Calculated properties

With r²SCAN molecular dynamics, we obtain for the recoil ejection of Cl from the surface of H-covered Si(111) (one H on each first-layer Si) after incorporating 5.2 HCl units per nm² of surface (T = 0 K, cell area A = 1.15 nm², outward recoil ⊥ surface, outermost Cl bound to 1 surface Si) (remark: this method missed its lab check on differences between elements' cohesive energies) a recoil ejection threshold of 5.94 eV and a recoil threshold energy normalised by the frozen-atom removal energy of 1.33.
With DFT (r2SCAN), we obtain for a Ga atom (bonded to 4 O; 3.15 Å from the defect) at interstitial H (charge -1; as H on metal; nearest metals In at 1.9 Å, In at 2.3 Å, In at 2.9 Å, Ga at 3.1 Å and Ga at 3.4 Å) in amorphous InGaZnO_x (In/Ga/Zn molar ratio 10/1/1) (remark: not checked against measurements; a learned potential made the glass; usually not the lowest form at this charge; without the cell's charged background, about 0.2 eV higher per unit of positive charge; with the core hole its sign may differ) a Ga 1s binding energy shift in the initial-state approximation, relative to the Ga mean in the pristine film of -0.19 eV and an initial-state ΔBE(Ga 1s) vs. the same atom without the defect of 0.01 eV.
With CCSD(T) with measured sublimation enthalpies, we obtain for the reaction MoO2Br2(g) + 1/2 chd(g) → Mo(s) + 1/3 C6H6(g) + CO2(g) + 2 HBr(g) (chd: 1,3-cyclohexadiene) a reaction enthalpy at 298 K of 0.23 eV.
With ωB97M(2) with measured sublimation enthalpies and rev-vdW-DF2's formation energy of the solid, we obtain for the reaction Pt(PF3)4(g) + 2 SiH3Cl(g) → PtSi(s) + 4 PF3(g) + SiCl2(g) + 3 H2(g) (remark: the same calculation in ωB97M-V missed its lab check) a reaction enthalpy at 298 K of 1.88 eV.
With optB88-vdW//rev-vdW-DF2, we obtain for CuO(Me-amd) adsorbed on Cu(111) (Me-amd: N,N'-dimethylacetamidinate) (remark: the same calculation in rev-vdW-DF2 missed its lab check) a ΔE_f (vs. Cu(s), CH4(g), NH3(g), H2O(g), H2(g)) of 4.33 eV.
Calculations on HF adsorbed on bare α-Al2O3(0001) (coverage 0.73 per nm², reacted: split into F (on Al) and H (on O), 1 F-H bond opened) with r²SCAN+rVV10 yield a net atomic (Bader) charge on the original adsorbate atoms of -0.26 e and a change in vacuum level on adsorption of 0.62 eV.
With PBEsol ΔSCF on r²SCAN geometries, we obtain for interstitial F in diamond-cubic Ge (space group Fd-3m) (at the measured lattice, charge +1, atom: Ge with 1 F at 1.90 Å and 3 Ge at 2.42 to 2.43 Å, 1.9 Å from the defect) (remark: such values missed their lab check; one k-point can split like atoms by about 0.3 eV; less sure, as charge may have moved towards the hole) a Ge 2p core-electron binding energy shift (ΔCEBE) relative to the pristine lattice of 0.79 eV.
Calculations on the gas-phase dissociation MoO2Cl2(SMe2)⁺ (rearranged) → MoO2Cl2⁺ + Me2S with ωB97M-V//ωB97X-D3(BJ) (remark: not checked against measurements) yield an E_diss at 0 K of 3.94 eV.
With r²SCAN+rVV10, we obtain for wurtzite Al0.75Sc0.25N doped with 8.33% Y on the cation sites ((0001)-oriented film at -1% biaxial strain, single Al32Sc12Y4N48 special quasirandom structure) (remark: not checked against measurements) a lattice constant a of 3.251 Å and a c-axis lattice constant of 5.089 Å.
With DFT (r2SCAN), we obtain for Hf on Si's site in TiSi2 (space group Fddd) (remark: not checked against measurements) a defect formation energy of dissolved Hf, chemical potentials fixed by bulk Hf and bulk Si of 1.33 eV.
With ωB97M-V//ωB97X-D3(BJ), we obtain for the reaction GaCl2(OCH2CF3)⁺(g) → GaCl2⁺(g) + OCH2CF3(g) (remark: not checked against measurements) an E_diss at 0 K of 1.56 eV.
With DFT (r2SCAN), we obtain for an O atom (neighbours Ga at 1.84 Å (which has 4 O), In at 2.10 Å (4 O), In at 2.14 Å (4 O); 3.48 Å from the defect) at an O vacancy (charge 0; the missing O was bonded to 3 In and 1 Zn; nearest metals In at 1.7 Å, Zn at 2.0 Å, In at 2.5 Å, In at 2.9 Å and In at 2.9 Å) in low-density amorphous structure of InGaZnO4 at 5.53 grams per cubic centimetre (remark: such values missed their lab check; a learned potential made the glass) an electric quadrupole coupling constant C_Q of the O-17 nucleus of 5.65 MHz and an asymmetry parameter η of the electric field gradient tensor of 0.24.
With PBEsol + Boltzmann transport with a constant relaxation time, we obtain for YRh2Si (space group P63/mmc) (r2SCAN-relaxed structure) (remark: the same calculation in r2SCAN missed its lab check on Hall coefficients for a constant mean free path; a component's sign depends on the scattering that is assumed; so anisotropic that a polycrystal's value can lie far from the mean) an ordinary R_H (B ∥ a, B → 0, 295 K) of 3.67 ×10⁻¹⁰ m³/C, a 295 K low-field ordinary Hall coefficient (B along c, electrons negative, holes positive) of 9.43 ×10⁻¹⁰ m³/C and an orientationally averaged weak-field ordinary Hall coefficient at 295 K of 5.59 ×10⁻¹⁰ m³/C.
Calculations on Y substituting for Hf paired with an O vacancy at the 180° domain wall on (100) in polar orthorhombic (Pca2₁) Hf0.5Zr0.5O2 (tetragonal mode changes sign, polar-layer registry maintained, [001] cation ordering in alternating layers, defect charge +1, coordinates (0, 0, 0) and (-0.25, -0.25, -0.25) referred to the paraelectric parent cell, 3-fold coordinated oxygen position, one complex in 51 Å² of wall) with r²SCAN+rVV10 (remark: the defect changes its form as the wall passes) yield a shortest bond length of Y in the energetically favoured domain of 2.25 Å and a q_Bader(Y) in the preferred domain of 2.26 e.
Calculations on an O atom (bonded to 3 In and 1 Ga at 1.90 to 2.32 Å) in amorphous In-Ga oxide (In:Ga = 3:1) (defect-free, quenched sample 3) with HSE06 on r²SCAN geometries (remark: such values missed their lab check; a learned potential made the glass) yield an electric quadrupole coupling constant C_Q of the O-17 nucleus of -2.23 MHz.
Calculations on SiH2F* -> SiHF* + H* on RhSi(011) with the MnP structure, Si-terminated, in the b < a < c setting with harmonic transition-state theory on r²SCAN+rVV10//rev-vdW-DF2 (remark: the same calculation in rev-vdW-DF2 missed its lab check on barriers; the saddle is mainly another motion than the bond's breaking) yield a log10 of the forward rate coefficient in s⁻¹ at 200 °C of 11.6, a log10 of the forward rate coefficient in s⁻¹ at 300 °C of 11.8, a log10 of the forward rate coefficient in s⁻¹ at 400 °C of 12.0 and a log10 of the reverse rate coefficient in s⁻¹ per surface site at 300 °C, for unit coverages of the reacting species of 10.0.
Calculations on F-43m InP with [Se_P] = 1.2×10²¹ cm⁻³ (6.25% of P sites) (periodic doping, neutral charge state, lattice vectors held at pristine r2SCAN+rVV10 values, SOC off) with DFT (r2SCAN) (remark: not checked against measurements; the sampled k-points may miss some valleys) yield an E_F − E_C of 1.035 eV.
Calculations on H at an interstitial site next to an O-for-As substitution in zinc-blende AlAs (space group F-43m) (charge 0, Cs symmetry, local vibrational mode: the 3rd highest of 10 found about its light atoms, a bend or wag of H across its bonds to Al and Al) with DFT (r2SCAN) (remark: further local modes may be missing) yield a Δω_harm (¹⁶O → ¹⁸O at the defect O) of -2.5 1/cm.
Calculations on SiMe3(NMe2) adsorbed on chlorinated rutile TiO2(110), with 2.6 terminal Cl and 2.6 bridging Cl per nm² (coverage 0.87 per nm², intact) with RPBE-D3//r²SCAN+rVV10 (remark: not checked against measurements; the gap nearly closes, so it's sensitive to the cell and method; depends on the slab's thickness) yield an adsorption energy, defined as E(adsorbate/surface) − E(surface) − E(free adsorbate) of -0.88 eV.
Calculations on the reaction MoO2Cl2 → MoOCl2* + O* on clean (10-10) facet of Ru (lateral cell area: 0.92 nm²) with r²SCAN+rVV10 (remark: this method missed its lab check on barriers; a higher saddle may lie on the way; r2SCAN+rVV10's magnetism here may be an artefact) yield a barrier height measured from the adsorbed state of 0.66 eV and a transition-state energy relative to the separated reactants of -4.12 eV.
Calculations on acetic acid adsorbed on bare TiN(111), ending in Ti (coverage 1.08 per nm², reacted: split into C2H3O2 (on Ti) and H (on Ti), 1 O-H bond opened) with r²SCAN+rVV10 (remark: this method missed its lab check; the slab's magnetism is unchecked; the slab's magnetism is probably much exaggerated; other products may be lower) yield an energy change on reactive adsorption of the gas-phase molecule (negative if exothermic) of -5.34 eV.
With r²SCAN+rVV10, we obtain for the band of the Si-O stretch of OH bonded to Hf and Si (mixed with the motion of the slab's own bonds; one mode per cell) at the reacting site before the step Hf-O-H* + ZrCl4 → Hf-O-ZrCl3* + HCl (earlier: HfCl4 binds at O-H and loses Cl as HCl, then H2O replaces the grafted group's Cl with OH, releasing HCl (three times)) on (101) surface of α-cristobalite SiO2 with 4.9 Q³ silanols/nm² (lateral cell size 1.6 nm²) (remark: such values missed their lab check in r2SCAN+rVV10) a harm. freq. of 857 1/cm.
Calculations on Ti(NMe2)4 adsorbed on a free sheet of graphene (molecular adsorbate, areal density 0.77 nm⁻²) with r²SCAN+rVV10 yield a Q_Bader(adsorbate), net of 0.01 e and a change in surface work function due to the adsorbate of -0.09 eV.
Calculations on cubic rocksalt (B1) ZnO with 4.17% calcium substitution on the cation sublattice (zero stress, one Zn46Ca2O48 special quasirandom structure (SQS)) with r²SCAN+rVV10 (remark: this method missed its lab check) yield an energy relative to the wurtzite-type (B4) structure of 131.4 meV per formula unit.
Calculations on gaseous HfI4 in the saturated vapor over solid HfI4 (chain structure, space group C2/c, 4 formula units per primitive cell) with PBE0-D4//rev-vdW-DF2 (remark: the same calculation in rev-vdW-DF2 missed its lab check on differences between like compounds; melting and decomposition are ignored; the crystal's vibrations may need more k-points) yield a molar fraction at a saturation vapour pressure of 1 Torr of 1.
Calculations on a neutral Ni vacancy in NiAl (space group Pm-3m) with DFT (r2SCAN) (remark: not checked against measurements) yield an E_f (bulk Ni reference) of 1.06 eV.
With r²SCAN+rVV10//rev-vdW-DF2, we obtain for the reaction Al(CH3CH(CH2)CH3)2* + ScCp2Cl* → Al(CH3CH(CH2)CH3)2Cl* + ScCp2* on Al/Sc-terminated Al3Sc(111) (remark: this method puts whole depositions too far uphill) a Δ_rE for separately adsorbed species of 0.09 eV.
With LAK on r²SCAN geometries, we obtain for an O atom (bonded to 3 Ga; 3.94 Å from the defect) at interstitial H (charge +1; as a hydroxyl; nearest metals Ga at 2.5 Å, Ga at 2.6 Å, Ga at 2.9 Å, Ga at 3.0 Å and Ga at 3.3 Å) in non-crystalline Ga2O3 (remark: such values missed their lab check; a learned potential made the glass) an electric quadrupole coupling constant C_Q of the O-17 nucleus of 5.11 MHz.
With transition-state theory on rev-vdW-DF2//r²SCAN+rVV10, we obtain for the reaction O-H* + Ru(EtCp)2 → O-Ru(EtCp)* + EtCpH (Ru(EtCp)2 = bis(ethylcyclopentadienyl)ruthenium) at a full inhibitor layer of butanethiol (bound by BuSH + OH* → C4H9S* + H2O; 3.3 per nm²) on amorphous HfO2 with 6.7 OH per nm² (1.19 nm² cell, gas at 10 Pa) (remark: not checked against measurements; from a constrained structure, not a true saddle; one patch of a glass that a learned potential made; the separated products may be too high; with estimated vibrations) a log10 of the site-normalized net reaction rate in s⁻¹ at 150 °C, with competing channels neglected of -14.5, a log10 of the site-normalized net reaction rate in s⁻¹ at 250 °C, with competing channels neglected of -12.1 and a log10 of the site-normalized net reaction rate in s⁻¹ at 350 °C, with competing channels neglected of -10.4.
Calculations on an O atom (neighbours Ga at 1.77 Å (which has 3 O), Ga at 1.78 Å (4 O); 2.85 Å from the defect) at an O vacancy holding two H (charge +1; as H2; the missing O was bonded to 1 In and 2 Ga; nearest metals Ga at 1.9 Å, Ga at 2.2 Å, In at 2.4 Å, Ga at 3.3 Å and Ga at 3.6 Å) in In-Ga-O in the amorphous phase (In:Ga at. ratio 1:5) with HSE06 on r²SCAN geometries (remark: a learned potential made the glass; this form is never the stable one in HSE06) yield a s-projected atomic spin population (PAW sphere) of 0.003 electrons and a p contribution to the atom's net spin in its projector augmented-wave (PAW) sphere of 0.064 electrons.
With r²SCAN+rVV10, we obtain for a wurtzite AlN (0001) film sandwiched between short-circuited SrO-terminated SrIrO3(001) electrodes (8 cation planes thick, cubic perovskite SrIrO3 strained to fit the film, abrupt single-domain model, planes counted from the interface that the polarization points away from) (remark: not checked against measurements; an electrode reconstructed) an out-of-plane polar shift between the cation and anion sublattices at cation layer 1 of 0.52 Å, an out-of-plane polar shift between the cation and anion sublattices at cation layer 2 of 0.52 Å, an out-of-plane polar shift between the cation and anion sublattices at cation layer 3 of 0.54 Å, an out-of-plane polar shift between the cation and anion sublattices at cation layer 4 of 0.54 Å, an out-of-plane polar shift between the cation and anion sublattices at cation layer 5 of 0.54 Å and an out-of-plane polar shift between the cation and anion sublattices at cation layer 6 of 0.54 Å.
With PBE0-D3(BJ)//ωB97X-D3(BJ), we obtain for gaseous Mo(CO) (name: carbonylmolybdenum) (remark: not checked against measurements; not a one-electron transition, so may not be a spectrum's first strong band) a vertical electron affinity of 0.74 eV.